Calculated properties

Within HSE06-D3(BJ)//r2SCAN+rVV10 with a CCSD(T) cluster correction, the etch step (*CH2)2(*O)SiF + HF(g) + H2O(g) → (*CH2)2SiF2 + *OH + H2O(g) (HF breaking the Si-O back bond, with H2O as the proton's relay; CH2 in place of two of the site's O neighbours) on α-cristobalite SiO2(101) with 4.9 single silanols per nm² (1.63 nm² cell) (remark: not checked against measurements) is found to have a co-adsorption energy of the two reactant molecules (negative if bound) of -1.21 eV, a reaction energy from separated reactants to separated products of 0.05 eV and a reaction energy from separated reactants to adsorbed products of -0.56 eV.